{"formula": "a-MoO₃ with 4.1 OH/nm² (Mo native oxide model)", "case": "reaction [C4H9S]* + Ru(tmm)(CO)3 → [C4H9S]Ru(tmm)(CO)2* + CO (Ru(tmm)(CO)3 = tricarbonyl(trimethylenemethane)ruthenium) at a full inhibitor layer of butanethiol (bound by BuSH + OH* → C4H9S* + H2O; 4.1 per nm²), in-plane cell area 1.46 nm²", "xc": "r2SCAN+rVV10", "remark": "not checked against measurements; one patch of a glass that a learned potential made", "final-state energy with products adsorbed, relative to reactants at infinite separation [eV]": 0.91, "ΔE_r for non-interacting reactants going to non-interacting products [eV]": 1.09}
{"formula": "amorphous-like RuO₂ layer on Ru(0001) with 3.8 surface OH per nm² (modelling Ru's native oxide)", "case": "reaction Ru(chd)(CO)3 → C9H7O3Ru* + H* (by C-H scission; Ru(chd)(CO)3 = tricarbonyl(1,3-cyclohexadiene)ruthenium), in-plane cell area 1.57 nm²", "xc": "rev-vdW-DF2//r2SCAN+rVV10", "remark": "not checked against measurements; its electronic state is in doubt; one patch of a glass that a learned potential made", "final-state energy with products adsorbed, relative to reactants at infinite separation [eV]": -1.20}
{"formula": "amorphous WO₃ with 4.1 OH/nm² (model of the native oxide on W)", "case": "reaction O-H* + HfCl4 → O-HfCl3* + HCl at a full inhibitor layer of trimethoxy(propyl)silane (bound by Si(nPr)(OMe)3 + H* → SiC5H13O2* + CH4O; 2.0 per nm²), in-plane cell area 1.46 nm²", "xc": "r2SCAN+rVV10", "remark": "not checked against measurements; one patch of a glass that a learned potential made", "final-state energy with products adsorbed, relative to reactants at infinite separation [eV]": -0.60, "ΔE_r for non-interacting reactants going to non-interacting products [eV]": -0.32}
{"formula": "Si(100)-(2×1):NH₂,H (one pair per dimer, NH₂ confined to one side of the dimer row)", "case": "reaction MoCl5 → MoCl5* (in which the surface's Si-Si bond parts), in-plane cell area 1.18 nm²", "xc": "optB88-vdW//r2SCAN+rVV10", "remark": "not checked against measurements; other bonds change too", "final-state energy with products adsorbed, relative to reactants at infinite separation [eV]": -1.17}
{"formula": "bare copper(100)", "case": "reaction MoCl5 → MoCl4* + Cl* at a full inhibitor layer of butanethiol (bound by BuSH → C4H9S* + ½ H2; 5.9 per nm²), less one molecule per cell,, in-plane cell area 1.01 nm²", "xc": "rev-vdW-DF2//r2SCAN+rVV10", "remark": "not checked against measurements; includes a rearrangement of the surface; the inhibitors move aside, over an unknown barrier; the reference layer relaxed to a lower form", "final-state energy with products adsorbed, relative to reactants at infinite separation [eV]": -1.72}
{"formula": "TiN(111) capped with a complete NH layer in place of the next N layer", "case": "reaction N-H* + Hf(NEtMe)4 → N-Hf(NEtMe)3* + HNEtMe (Hf(NEtMe)4 = tetrakis(ethylmethylamido)hafnium), in-plane cell area 1.47 nm²", "xc": "rev-vdW-DF2//r2SCAN+rVV10", "remark": "not checked against measurements", "ΔE_r for non-interacting reactants going to non-interacting products [eV]": -1.30}
{"formula": "(0001) face of 4H-SiC with a single OH on every outermost silicon", "case": "reaction Ru(dmbd)(CO)3 → Ru(dmbd)(CO)2* + CO (Ru(dmbd)(CO)3 = tricarbonyl(2,3-dimethylbutadiene)ruthenium), in-plane cell area 0.98 nm²", "xc": "optB88-vdW//r2SCAN+rVV10", "remark": "not checked against measurements; on the hexagonally stacked one of this polytype's two terraces", "ΔE_r for non-interacting reactants going to non-interacting products [eV]": 0.90}
{"formula": "0.50 ML O/W(110) in the (2×1) phase (3-fold hollow sites)", "case": "reaction RuCp2 → Ru(C5H5)* + C5H5* (RuCp2 = bis(cyclopentadienyl)ruthenium), in-plane cell area 1.13 nm²", "xc": "RPBE//r2SCAN+rVV10", "remark": "not checked against measurements", "adsorbed-product state energy with respect to the isolated reactants (with annealing of the surface) [eV]": 1.94}
{"formula": "bare Mo(110)", "case": "reaction Mo(CO)6 → Mo(CO)5* + CO* at a full inhibitor layer of iodoethane (bound by EtI → C2H5* + I*; 2.6 per nm²), less one molecule per cell,, 1.54 nm² cell", "xc": "r2SCAN+rVV10", "remark": "not checked against measurements; other bonds change too; the inhibitors move aside, over an unknown barrier", "final-state energy with products adsorbed, relative to reactants at infinite separation [eV]": -3.85}
{"formula": "amorphous SiO₂ with 4.1 OH/nm²", "case": "reaction [C8H17O3P]H* + MoO2Cl2 → [C8H17O3P]MoO2Cl* + HCl at a full inhibitor layer of octylphosphonic acid (bound by OctPO3H2 + OH* → PC8H18O3* + H2O; 4.1 per nm²), in-plane cell area 1.45 nm²", "xc": "rev-vdW-DF2//r2SCAN+rVV10", "remark": "not checked against measurements; a chelated product may be lower; one patch of a glass that a learned potential made; the slab has a lower form", "final-state energy with products adsorbed, relative to reactants at infinite separation [eV]": 0.41}
{"formula": "amorphous HfO₂ with 6.7 OH/nm²", "case": "reaction SiMe3(NHSiMe3) → SiMe3* + NHSiMe3* (with one of the surface's OH pulled off it and onto the Si, so that the unit has no bond to the surface; SiMe3(NHSiMe3) = hexamethyldisilazane), in-plane cell area 1.19 nm²", "xc": "ωB97M-V//r2SCAN+rVV10", "remark": "not checked against measurements; a product has no bond to the surface, and might desorb; one patch of a glass that a learned potential made", "final-state energy with products adsorbed, relative to reactants at infinite separation [eV]": -0.88}
{"formula": "amorphous Si₃N₄ surface with 4.3 NH₂ nm⁻² and 4.3 NH nm⁻²", "case": "reaction Ru(acac)2(CO)2 → RuC12H14O6* (in which the surface's Si-N bond parts; Ru(acac)2(CO)2 = bis(acetylacetonato)dicarbonylruthenium), in-plane cell area 2.33 nm²", "xc": "r2SCAN+rVV10", "remark": "not checked against measurements; its edge-sharing tetrahedra may be unusually reactive; one patch of a glass that a learned potential made; the slab has a lower form", "final-state energy with products adsorbed, relative to reactants at infinite separation [eV]": -0.84}